Computed values

HSE12+SOC predicts that the (001) surface of WMo2Si6 in Fmmm (20.3 Å film) has a work function of 3.9 eV.